hafnium zirconium titanium nitride (HfZrTiN3) [Imm2] | GGA-PBEsol | mean atomic volume: 10.9 Å³ per atom
Si3GeN4O2 [P1] | LDA | mean atomic volume: 12.1 Å³ per atom